formula  space group  system  functional  remark  initial-state ΔBE(C 1s) vs. defect-free crystal (single atom at r = 6.0 Å from defect center) [eV]  initial-state ΔBE(C 1s) vs. defect-free crystal (single atom at r = 6.3 Å from defect center) [eV]
4H-silicon carbide  P63mc  defect pair of a Ga-for-Si substitution and a B-for-Si substitution, polytype 4H, defect charge 0, Si position with 4-fold C coordination at 1.89-1.90 Å  DFT-r2SCAN  such values missed their lab check  0.22  0.19